Calculations on hexagonal AlMn₂NbC₂ (P6₃/mmc) with DFT-PBEsol yield a V/N of 11 Å³ per atom.

With DFT-r2SCAN, we obtain for the (010) surface of LiBe4In4Al5Si6N20 (Pc) a surface formation energy of 1.7 J/m².

Calculations on hexagonal Cr₈BeCd₃S₁₆ (P6₃mc) with DFT-r2SCAN yield a shear modulus of 37 GPa and an E-modulus of 98 GPa.

With DFT-r2SCAN, we obtain for monoclinic InMgSiN₃ (Cc) a V/N of 12 Å³ per atom.